| Crystal | Space group | Case | Functional | Result |
|---|---|---|---|---|
| cubic Mg$_{2}$Pt | Fm$\bar{3}$m | - | DFT-LDA | maximum zone-centre phonon frequency ω$_{max}$ of the modelled cell 315.4 cm⁻¹ |
| Li2Mg2AsP | P-4m2 | 1 + 1 superlattice | PET-OMAD-S (machine-learned potential) | formation energy -0.8 eV per atom |
| BaSrTe2 | R-3m | +3% uniaxial strain along [11-20], other dimensions held | r2SCAN meta-GGA | computed E$_{gap}$ 2.0 eV |
| rhombohedral Ge$_{3}$Si$_{6}$C | R3m | - | r2SCAN meta-GGA | formation energy 0.2 eV per atom |